{"formula": "GeSi4C", "sg": "P3m1, trigonal", "xc": "LDA", "DOS near EF (about ±0.2 eV) [states/eV per atom]": 0.134}
{"formula": "L12 Ni3Fe", "sg": "Pm-3m, cubic", "xc": "revTPSS", "DOS near EF (about ±0.2 eV) [states/eV per atom]": 0.693, "average Fermi velocity [10⁵ m/s]": 3.218, "spin polarization around the Fermi energy [%]": -57.35, "maximum site-projected spin moment [μ_B]": 2.899, "measured": "ordered moment 3 μB (for Fe, ordered alloy, approximate value, neutron scattering)"}
{"formula": "Li4In2GaAs", "sg": "R-3m, rhombohedral", "xc": "AM05", "remark": "doubtful", "DOS near EF (about ±0.2 eV) [states/eV per atom]": 0.307}
{"formula": "L12 PtAu3", "sg": "Pm-3m, cubic", "case": "uniaxially strained by -1% along [111]", "xc": "r2SCAN", "remark": "doubtful: the k-mesh, or the interpolation on it, may be too coarse", "DOS near EF (about ±0.2 eV) [states/eV per atom]": 0.426, "average Fermi velocity [10⁵ m/s]": 7.254}
{"formula": "cubic double perovskite strontium chromium rhenium oxide", "case": "(111)-plane biaxial strain: +3%", "xc": "PBE", "remark": "doubtful", "DOS near EF (about ±0.2 eV) [states/eV per atom]": 0.267, "spin polarization around the Fermi energy [%]": -99.99, "maximum site-projected spin moment [μ_B]": 2.388, "strain energy [meV atom⁻¹]": 19.12, "mean in-plane stress σ∥ (positive = tensile) [GPa]": 8.389}
{"formula": "WMo3N4", "sg": "P2/m", "case": "+1% uniaxial strain along [010]", "xc": "r2SCAN", "DOS near EF (about ±0.2 eV) [states/eV per atom]": 0.418}
{"formula": "MnZnTe2", "sg": "P-3m1", "xc": "r2SCAN", "remark": "not the ground state", "DOS near EF (about ±0.2 eV) [states/eV per atom]": 0.171, "average Fermi velocity [10⁵ m/s]": 4.648, "spin polarization around the Fermi energy [%]": 40.99, "maximum site-projected spin moment [μ_B]": 4.306}
{"formula": "Li2BiAsO6", "sg": "P4/m, tetragonal", "xc": "LAK", "remark": "doubtful", "DOS near EF (about ±0.2 eV) [states/eV per atom]": 0.037}
{"formula": "Cu3Co", "sg": "Cmmm, orthorhombic", "xc": "LDA", "remark": "doubtful", "DOS near EF (about ±0.2 eV) [states/eV per atom]": 0.725}
{"formula": "alpha-titanium", "sg": "P6_3/mmc, hexagonal", "case": "under uniaxial strain of +4.5% in the [11-20] direction, other dimensions fixed", "xc": "PBEsol", "DOS near EF (about ±0.2 eV) [states/eV per atom]": 1.162, "average Fermi velocity [10⁵ m/s]": 2.627, "uniaxial stress (tension positive) [GPa]": 6.724}
{"formula": "Au3Ag2Sn", "sg": "C2/m, monoclinic", "case": "(001)-plane biaxial strain: +2.4%", "xc": "PBE", "DOS near EF (about ±0.2 eV) [states/eV per atom]": 0.269}
{"formula": "ZrVC2", "sg": "R-3m, rhombohedral", "xc": "PBE", "DOS near EF (about ±0.2 eV) [states/eV per atom]": 0.440, "average Fermi velocity [10⁵ m/s]": 4.045}